MoO2Cl2* + Al* → MoO2Cl* + AlCl* on Mo(321) (5.4 Al/nm² precoverage), 1.11 nm² cell by rev-vdW-DF2 -> Mo–Cl distance in the transition state, breaking bond 3.46 Å, Cl-Al bond length in the transition state (forming bond) 2.79 Å, magnitude of the imaginary frequency at the transition state in the rigid-slab approximation 129 cm^-1, net Bader charge on the adsorbate in the activated complex -3.01 e, ZPE correction to E_a,fwd -0.02 eV